Calculated properties

According to DFT (r2SCAN), Li2B3O4N in Cmc21 has a density of 3.08 g/cm³ and a cohesive energy of 6.03 eV/atom.

According to DFT (PBEsol), Zr2VAl3 in P63/mmc has a magnetic moment of 0.29 μB per atom.

According to AMSET (on r2SCAN's bands), chalcopyrite CdSiAs2 (light: 638, lifetime: 1, gap: HSE06, bands: semilocal) has a mobility of electrons in the cell of 2405.2 cm²/(V s) and a mobility of holes in the cell of 357.6 cm²/(V s).

At the DFT (PBEsol) level, LiScRhBi in F-43m shows a calculated band gap of 0.29 eV.

According to DFT (r2SCAN), CrB2 in I41/amd has a magnetic moment of 0.66 μB per atom.

At the DFT (r2SCAN) level, Sr3TaO5 in P63/m shows a volume of 16.3 Å³ per atom.

According to r2SCAN+U, Mn4SiO10 in P-421m has a shear modulus of 141 GPa and a Young's modulus of 357 GPa.

At the DFT (r2SCAN) level, Ru4B in P63/mmc shows a formation energy of -0.08 eV per atom.

According to diffusion Monte Carlo on cohesion (with LDA's fixed nodes, against r2SCAN+rVV10), B6O in R-3m has a correction by diffusion Monte Carlo to the cohesive energy of -0.27 eV per atom.

At the r2SCAN+U+rVV10 level, CaCuO2 in Cmmm shows a density of 4.85 g/cm³ and an energy above competing phases of 55 meV/atom.

According to r2SCAN+rVV10, MnRh3Sb4 in C2/m has a volume of 19.5 Å³ per atom.

According to r2SCAN+U, MnSi2B2O8 in P321 has a calculated band gap of 5.74 eV.